DFT results

| Crystal | Space group | Theory | Result |
|---|---|---|---|
| VNiRuIr | Pmmm | r²SCAN | main component V_zz of the EFG tensor at V -1.54 ×10²¹ V/m²; electric field gradient asymmetry η at the vanadium nucleus 0.14; size of the V NMR quadrupolar coupling C_Q 1.94 MHz; V NQR frequency ν_NQR (highest line) 0.415 MHz; main component V_zz of the EFG tensor at Ni -0.71 ×10²¹ V/m²; electric field gradient asymmetry η at the nickel nucleus 0.49 |
| CsTlZrF6 | P312 | r²SCAN | main component V_zz of the EFG tensor at Zr 3.06 ×10²¹ V/m²; electric field gradient asymmetry η at the zirconium nucleus 0.00; size of the Zr NMR quadrupolar coupling C_Q 13.0 MHz; Zr NQR frequency ν_NQR (highest line) 3.91 MHz; main component V_zz of the EFG tensor at F 2.01 ×10²¹ V/m²; electric field gradient asymmetry η at the fluorine nucleus 0.62 |
| Sc4Ir3Ag | R-3m | r²SCAN | main component V_zz of the EFG tensor at Ag -0.74 ×10²¹ V/m²; electric field gradient asymmetry η at the silver nucleus 0.00 |
| TiTaCrRh | P4mm | r²SCAN | main component V_zz of the EFG tensor at Ti -0.57 ×10²¹ V/m²; electric field gradient asymmetry η at the titanium nucleus 0.00; size of the Ti NMR quadrupolar coupling C_Q 3.38 MHz; Ti NQR frequency ν_NQR (highest line) 0.724 MHz; main component V_zz of the EFG tensor at Ta 2.38 ×10²¹ V/m²; electric field gradient asymmetry η at the tantalum nucleus 0.00 |
| Cu2AuZn | Pmm2 | r²SCAN | main component V_zz of the EFG tensor at Zn -1.25 ×10²¹ V/m²; electric field gradient asymmetry η at the zinc nucleus 0.71; size of the Zn NMR quadrupolar coupling C_Q 3.69 MHz; Zn NQR frequency ν_NQR (highest line) 1.02 MHz |
| CuZnO(AsO4) | Pnnm | r²SCAN | main component V_zz of the EFG tensor at Cu -20.7 ×10²¹ V/m²; electric field gradient asymmetry η at the copper nucleus 0.25; size of the Cu NMR quadrupolar coupling C_Q 110 MHz; Cu NQR frequency ν_NQR (highest line) 55.7 MHz; main component V_zz of the EFG tensor at Zn 4.14 ×10²¹ V/m²; electric field gradient asymmetry η at the zinc nucleus 0.63 |
| ScTiGa2 | P4/mmm | r²SCAN | main component V_zz of the EFG tensor at Sc 0.31 ×10²¹ V/m²; electric field gradient asymmetry η at the scandium nucleus 0.00; size of the Sc NMR quadrupolar coupling C_Q 1.63 MHz; Sc NQR frequency ν_NQR (highest line) 0.350 MHz; main component V_zz of the EFG tensor at Ti -0.34 ×10²¹ V/m²; electric field gradient asymmetry η at the titanium nucleus 0.00 |
| La3Pd4Zn2 | C2/m | r²SCAN | main component V_zz of the EFG tensor at Zn 5.21 ×10²¹ V/m²; electric field gradient asymmetry η at the zinc nucleus 0.59; size of the Zn NMR quadrupolar coupling C_Q 15.4 MHz; Zn NQR frequency ν_NQR (highest line) 4.35 MHz |
| K2Na(NH2)3 | P42/m | r²SCAN | main component V_zz of the EFG tensor at Na 0.69 ×10²¹ V/m²; electric field gradient asymmetry η at the sodium nucleus 0.40; size of the Na NMR quadrupolar coupling C_Q 1.74 MHz; Na NQR frequency ν_NQR (highest line) 0.895 MHz |
| Cs2K2CdSb2 | R-3m | r2SCAN+rVV10 | main component V_zz of the EFG tensor at Cs 0.025 ×10²¹ V/m²; electric field gradient asymmetry η at the cesium nucleus 0.00; size of the Cs NMR quadrupolar coupling C_Q 0.0021 MHz; Cs NQR frequency ν_NQR (highest line) 0.0004 MHz; main component V_zz of the EFG tensor at K 2.64 ×10²¹ V/m²; electric field gradient asymmetry η at the potassium nucleus 0.00 |
| TaCuGaAl | Pmmm | r²SCAN | main component V_zz of the EFG tensor at Ta 5.53 ×10²¹ V/m²; electric field gradient asymmetry η at the tantalum nucleus 0.62; size of the Ta NMR quadrupolar coupling C_Q 424 MHz; Ta NQR frequency ν_NQR (highest line) 87.1 MHz; main component V_zz of the EFG tensor at Cu 4.29 ×10²¹ V/m²; electric field gradient asymmetry η at the copper nucleus 0.33 |
| Cu2FeInTe4 | I-4 | r2SCAN+rVV10 | main component V_zz of the EFG tensor at Te 19.3 ×10²¹ V/m²; electric field gradient asymmetry η at the tellurium nucleus 0.31 |